Calculated properties

According to r2SCAN, a (101) slab of HgCu2CaBa2O6 (Hg1212) (CuO termination above Ba, from the bulk band edges) has an ionization potential (IP) of 3.3 eV. At the HSE06 level, RhSiTe(010) surface (P2_1/c) (Si termination above Te, from the bulk band edges) shows an ionization potential (IP) of 5.6 eV. At the HSE06 level, the (100) surface of C20H26CoF8N4O10 (P-1) (ending in H over H (out of OH), C, CH, half a plane of H, N, C (out of CH2), N (out of CN), H, half a plane of C4H4, C (out of CN), 2 H (out of CH2), half a plane of H, H, 2 H, O (out of OH), 2 O and F, from the bulk band edges) shows an ionization potential (IP) of 5.0 eV. According to r2SCAN+rVV10, RuPr6Br10(010) surface (P-1) (Br termination above Br and Pr, from the bulk band edges) (remark: 4f levels left out) has an ionization potential (IP) of 4.0 eV. At the r2SCAN+rVV10 level, the (10-11) surface of Rb4CdBr6 (R-3c) (ending in Rb over Br, from the bulk band edges) shows an ionization potential (IP) of 6.3 eV. At the r2SCAN level, AlK2F5(100) surface (P4/mmm) (a half-occupied layer of K termination above 2 F, from the bulk band edges) shows an ionization potential (IP) of 6.0 eV. At the HSE06 level, the (100) surface of VF5 (Pnma) (ending in 2 F (out of VF2) over half a plane of F, half a plane of F, V, V (out of VF2), F, 3 F, 3 F, F, VF2, V and 4 F, from the bulk band edges) shows an ionization potential (IP) of 11.6 eV. At the r2SCAN+U level, VMgF6(101) surface (P-1) (F termination above 2 F, from the bulk band edges) shows an ionization potential (IP) of 7.8 eV. According to HSE06, B1 PbTe(111) surface (a half-occupied layer of Pb termination above Te, from the bulk band edges) has an ionization potential (IP) of 4.3 eV. As measured, PbTe (Fm-3m) has an ionisation energy of 5 eV (sum of gap and electron affinity). According to r2SCAN, SnPtO4(211) surface (I4_1md) (O termination above Pt, O, O and Sn, from the bulk band edges) has an ionization potential (IP) of 6.8 eV. At the r2SCAN level, GaBeCuSe3(010) surface (Cm) (GaBeCuSe3 termination above GaBeCuSe3, from the bulk band edges) shows an ionization potential (IP) of 4.8 eV. According to HSE06, GaPt2Ti2Sb(001) surface (I-42d) (a half-occupied layer of Pt termination above Ti2GaSb, from the bulk band edges) has an ionization potential (IP) of 4.9 eV. At the r2SCAN level, the (10-11) surface of Ca6MnN5 (P63/mcm) (ending in Ca over N, N, Ca, Ca and Ca, from the bulk band edges) shows an ionization potential (IP) of 2.7 eV. According to HSE06, RhSr2F7(102) surface (P2_1/c) (F termination above 4 F and SrRh, from the bulk band edges) has an ionization potential (IP) of 8.2 eV. At the r2SCAN+rVV10 level, the (001) surface of C6H8Li2O4 (P-1) (ending in H over H and 2 H, from the bulk band edges) shows an ionization potential (IP) of 6.1 eV. According to HSE06, Ti2ZrPb3O9(110) surface (Pmm2) (a half-occupied layer of O termination above PbTiO, 2 O and PbZrO, from the bulk band edges) has an ionization potential (IP) of 6.5 eV. At the HSE06 level, Mo2K2O7(001) surface (P-1) (O termination above K, from the bulk band edges) shows an ionization potential (IP) of 7.5 eV. At the HSE06 level, the (311) surface of DyPtSb (F-43m) (ending in half a plane of Pt over Sb, from the bulk band edges) (remark: 4f levels left out) shows an ionization potential (IP) of 4.4 eV. According to HSE06, Cr3AlMn2Se8(01-12) surface (R-3m) (a half-occupied layer of Mn termination above 2 Se and 2 Cr, from the bulk band edges) has an ionization potential (IP) of 6.0 eV. At the HSE06 level, W3Ca2O8(22-3) surface (Cm) (Ca2WO4 (out of W3Ca2O8) termination above W3Ca2O8, from the bulk band edges) shows an ionization potential (IP) of 4.1 eV. At the HSE06 level, Ta2Mg2O7(100) surface (P-1) (Mg termination above O, from the bulk band edges) shows an ionization potential (IP) of 7.9 eV. According to HSE06, marcasite-type RuTe2(110) surface (Pnnm) (Te termination above Te and 2 Ru, from the bulk band edges) has an ionization potential (IP) of 5.1 eV. At the r2SCAN level, Sc2Ba3O5S(112) surface (P4/mmm) (Sc termination above Ba, from the bulk band edges) shows an ionization potential (IP) of 2.9 eV. At the r2SCAN+U level, MnZnSi2O6(010) surface (C2/c) (Zn (out of ZnO2) termination above 2 O (out of ZnO2) and Mn, from the bulk band edges) shows an ionization potential (IP) of 5.9 eV. According to r2SCAN, TaBiO4(010) surface (Pnc2) (O termination above O and BiTa, from the bulk band edges) has an ionization potential (IP) of 6.9 eV. According to r2SCAN, hexagonal perovskite Ta4Ba5O15(0001) surface (Ba termination above 3 O, from the bulk band edges) has an ionization potential (IP) of 5.1 eV. At the HSE06 level, ordered Sc2Se0.5S2.5(201) surface (C2/m) (a half-occupied layer of Se termination above S, from the bulk band edges) shows an ionization potential (IP) of 6.7 eV. According to r2SCAN, MoBa3O6(100) surface (C2/m) (O termination above Ba, from the bulk band edges) has an ionization potential (IP) of 3.9 eV. At the r2SCAN+rVV10 level, the (0001) surface of Mo3Se4S2 (P3m1) (ending in Se over Mo, Se, Se, Mo, Se and S, from the bulk band edges) shows an ionization potential (IP) of 5.3 eV. According to r2SCAN, PtLa2CaO6(10-1) surface (P2_1/c) (O termination above O, O and La, from the bulk band edges) has an ionization potential (IP) of 4.8 eV. According to r2SCAN, the (10-11) surface of Hf2Ru3Sb2 (R3m) (ending in Hf over Ru, Sb, Ru, Hf and Ru, from the bulk band edges) has an ionization potential (IP) of 3.2 eV. According to HSE06, PdAs2F12(01-2) surface (P-1) (a half-occupied layer of F termination above a half-occupied layer of F, a half-occupied layer of PdAs2, a half-occupied layer of F, a half-occupied layer of F and 2 F, from the bulk band edges) has an ionization potential (IP) of 11.1 eV.